Computed values

crystal	system	theory	remark	ΔEV on doping (host-core aligned) [eV]	unfolded spectral weight of the valence band maximum [%]	Hg character of the VBM [%]	CBM energy of the doped crystal relative to the pristine CBM, after alignment at the host cores [eV]	band-unfolding weight of the CBM state [%]	Hg contribution to the conduction band minimum [%]
GaAs (F-43m) with Hg replacing 1.56% of the Ga atoms (3.4×10²⁰ cm⁻³)	neutral dopants on a regular lattice, r2SCAN cell of the dopant-free crystal, SOC off	LAK on r²SCAN geometries	not checked against measurements	0.123	81	5.1	0.019	98	0.2